rev-vdW-DF2 predicts that solid Cu(S2CNMe2)2 (molecular solid, C2/c, 4 f.u. per primitive cell) (remark: this method missed its lab check on differences between like compounds; this functional's sublimation energies depend on the pseudopotentials) has a static sublimation energy (no vibrations) of 155.5 kJ/mol, a sublimation enthalpy at 298 K of 150.5 kJ/mol, an energy to separate the crystal into unrelaxed molecules of 170.6 kJ/mol and an energy change of a free molecule on relaxing from its shape in the crystal of -15.2 kJ/mol.